Computed values

Crystal	Space group	Method	Magnetic moment per atom [μ_B/atom]
Cr2TcAlSi5	I4mm	DFT (r2SCAN)	0.00
Be2PtSe3	P42/mmc	DFT (r2SCAN)	0.00
ThCu2	P6/mmm	DFT (r2SCAN)	0.00
YbNiIn4	Cmcm	DFT (r2SCAN)	0.00
K2HgSnS4	I-42m	DFT (r2SCAN)	0.00
KPd3Bi2	P6/mmm	DFT (r2SCAN)	0.00
ZnAsP	I2_12_12_1	hybrid DFT (HSE06)	0.00
InAl2As3	Imm2	r²SCAN+rVV10	0.00